Computed values

| Crystal | Symmetry | Case | Method | Remark | Result |
|---|---|---|---|---|---|
| Sr5CaO6 | C2/m | valence-band holes | HSE06 + SOC | - | S at carrier concentration 1e+18 cm⁻³ and T = 900 K 863 uV/K; S at carrier concentration 1e+19 cm⁻³ and T = 900 K 664 uV/K; S at carrier concentration 1e+20 cm⁻³ and T = 900 K 466 uV/K; S at carrier concentration 1e+21 cm⁻³ and T = 900 K 272 uV/K |
| Ag2CO3 | P21/m | electrons | r²SCAN + SOC | The undoped crystal's own electrons and holes change the coefficient by 10 μV/K or more up to 10¹⁹ per cm³ at 900 K, and the second set's often at heavier doping and lower temperature too. Those values hang on the gap, and on giving electrons and holes the same relaxation time. r2SCAN usually makes a gap too narrow. HSE06 gives these bands a gap of 1.87 eV | S at carrier concentration 1e+18 cm⁻³ and T = 900 K -262 uV/K; S at carrier concentration 1e+19 cm⁻³ and T = 900 K -405 uV/K; S at carrier concentration 1e+20 cm⁻³ and T = 900 K -230 uV/K; S at carrier concentration 1e+21 cm⁻³ and T = 900 K -76 uV/K |
| MgSn(SO4)2 | C2/m | electron transport | r²SCAN + SOC | - | S at carrier concentration 1e+18 cm⁻³ and T = 900 K -761 uV/K; S at carrier concentration 1e+19 cm⁻³ and T = 900 K -563 uV/K; S at carrier concentration 1e+20 cm⁻³ and T = 900 K -365 uV/K; S at carrier concentration 1e+21 cm⁻³ and T = 900 K -169 uV/K |
| Na2PtO3 | Fddd | valence-band holes | HSE06 + SOC | - | S at carrier concentration 1e+18 cm⁻³ and T = 900 K 818 uV/K; S at carrier concentration 1e+19 cm⁻³ and T = 900 K 619 uV/K; S at carrier concentration 1e+20 cm⁻³ and T = 900 K 421 uV/K; S at carrier concentration 1e+21 cm⁻³ and T = 900 K 224 uV/K |
| InAsSe | Pnma | electrons | r²SCAN + SOC | The undoped crystal's own electrons and holes change the coefficient by 10 μV/K or more up to 10¹⁸ per cm³ at 900 K, and the second set's often at heavier doping and lower temperature too. Those values hang on the gap, and on giving electrons and holes the same relaxation time. r2SCAN usually makes a gap too narrow. HSE06 gives these bands a gap of 1.22 eV | S at carrier concentration 1e+18 cm⁻³ and T = 900 K -501 uV/K; S at carrier concentration 1e+19 cm⁻³ and T = 900 K -333 uV/K; S at carrier concentration 1e+20 cm⁻³ and T = 900 K -158 uV/K |
| GeAsS | Pnna | holes | r²SCAN + SOC | - | S at carrier concentration 1e+18 cm⁻³ and T = 900 K 780 uV/K; S at carrier concentration 1e+19 cm⁻³ and T = 900 K 582 uV/K; S at carrier concentration 1e+20 cm⁻³ and T = 900 K 384 uV/K; S at carrier concentration 1e+21 cm⁻³ and T = 900 K 189 uV/K |
| InTaO3 | C2/m | electron transport | r²SCAN + SOC | - | S at carrier concentration 1e+18 cm⁻³ and T = 900 K -668 uV/K; S at carrier concentration 1e+19 cm⁻³ and T = 900 K -470 uV/K; S at carrier concentration 1e+20 cm⁻³ and T = 900 K -277 uV/K; S at carrier concentration 1e+21 cm⁻³ and T = 900 K -112 uV/K |
| CrN2 | P-6m2 | holes | HSE06 + SOC | - | S at carrier concentration 1e+18 cm⁻³ and T = 900 K 98 uV/K; S at carrier concentration 1e+19 cm⁻³ and T = 900 K 279 uV/K; S at carrier concentration 1e+20 cm⁻³ and T = 900 K 211 uV/K; S at carrier concentration 1e+21 cm⁻³ and T = 900 K 88 uV/K |
| AgNO2 | Imm2 | electron transport | HSE06 + SOC | - | S at carrier concentration 1e+18 cm⁻³ and T = 900 K -777 uV/K; S at carrier concentration 1e+19 cm⁻³ and T = 900 K -579 uV/K; S at carrier concentration 1e+20 cm⁻³ and T = 900 K -381 uV/K; S at carrier concentration 1e+21 cm⁻³ and T = 900 K -187 uV/K |
| CaIn2O4 | Fd-3m | valence-band holes | HSE06 + SOC | - | S at carrier concentration 1e+18 cm⁻³ and T = 900 K 888 uV/K; S at carrier concentration 1e+19 cm⁻³ and T = 900 K 690 uV/K; S at carrier concentration 1e+20 cm⁻³ and T = 900 K 491 uV/K; S at carrier concentration 1e+21 cm⁻³ and T = 900 K 292 uV/K |
| NaLi3(NH2)4 | I-4 | electron transport | r²SCAN + SOC | - | S at carrier concentration 1e+18 cm⁻³ and T = 900 K -562 uV/K; S at carrier concentration 1e+19 cm⁻³ and T = 900 K -365 uV/K; S at carrier concentration 1e+20 cm⁻³ and T = 900 K -179 uV/K |
| Sc2OSe2 | C2/m | valence-band holes | HSE06 + SOC | - | S at carrier concentration 1e+18 cm⁻³ and T = 900 K 650 uV/K; S at carrier concentration 1e+19 cm⁻³ and T = 900 K 453 uV/K; S at carrier concentration 1e+20 cm⁻³ and T = 900 K 267 uV/K; S at carrier concentration 1e+21 cm⁻³ and T = 900 K 122 uV/K |